First-principles data

AlGa3N2P2 (P3m1)
functional: PBEsol
remark: doubtful: the cell and its end members may not have kept one structure
ΔE_mix vs. P3m1 Al2NP and P3m1 Ga2NP: 31.29 meV/atom

AlGaNP (P3m1)
functional: PBE
remark: doubtful: it includes the strain energy of another functional's geometry
ΔE_mix vs. P3m1 Al2NP and P3m1 Ga2NP: 51.24 meV/atom